compound	case	theory	remark	per-cell infrared absorption intensity for light polarized normal to the surface [km/mol]
α-cristobalite SiO2(101) with 4.9 single silanols per nm²	band of the C-C stretch of CH bonded to two C and Ru (mixed with the bend of CH bonded to two C and Ru; the lower in wavenumber of 2 such; 2 modes per cell) at the reacting site before the step O-Ru(EtCp)* + N2H4 → O-Ru(NHNH2)* + EtCpH (earlier: Ru(EtCp)(dmpd) binds at O-H and loses dmpd as Hdmpd; dmpd = 2,4-dimethylpentadienyl), 1.6 nm² cell	DFT-PBEsol	not checked against measurements; another conformer than in r2SCAN+rVV10	0.6
amorphous InGaZnO4 with 6.9 OH per nm²	band of the O-H stretch of hydrogen-bonded OH bonded to Ga and In (one mode per cell) at the reacting site before the step O-H* + MoO2Cl2 → O-MoO2Cl* + HCl, 1.2 nm² cell	r2SCAN+rVV10	not checked against measurements; one small patch, and a learned potential made the glass	9.2
otherwise hydrogen-terminated Si(111) surface	band of the Si-H stretch of SiH3 bonded to Si (one mode per cell) at the reacting site after the step Si2H6(g) → Si2H5* + H* (at two neighbouring top atoms (bare Si and bare Si)), 1.2 nm² cell	DFT-PBEsol	not checked against measurements; the product may have lower forms	20
bare Ru(0001)	band of the umbrella of CH3 bonded to C (2 modes per cell) at the reacting site after the step ZnEt* → Zn* + Et* (earlier: ZnEt2 dissociates at its bond to Et), 1.0 nm² cell	rev-vdW-DF2	not checked against measurements; the product may have lower forms	0.6